[PBEsol] ordered Cs0.2K0.8H [C2/m, #12], (100) surface, 11.7 Å thick film: E_vac − E_CBM = 1.29 eV
[PBEsol] Ca2TaPt3Si4 [P-4m2], neutral Si vacancy (site 1 of 3), 40-atom cell, from the pure elements: E_f = 1.49 eV
[HSE06] Mg4Zn3 [P63/m], (0001) surface, 9.2 Å film: density of electronic states g(E) within roughly 0.2 eV on either side of the Fermi level = 0.301 states/eV per atom
[r2SCAN] CaAuAl [Pnma, #62], neutral V(Ca), vs. pure elements, 24 atoms/cell: E_f = 2.50 eV